formula; symmetry; case; functional; surface energy [J/m2]
InSbTe₂; R3m; (112̄0) face, film 6.4 angstroms in thickness; DFT (PBEsol); 0.35